HfZr in Pnma / PET-MAD, Reuss's bound at 300 K (on a structure that the potential relaxed and DFT didn't) / K_R (300 K, MLIP) 86 GPa
PrPdIn5 in P4/mmm, no. 123 / a learned potential, Reuss's bound at 300 K, on a structure that the potential relaxed and DFT didn't / K_R (300 K, MLIP) 69.1 GPa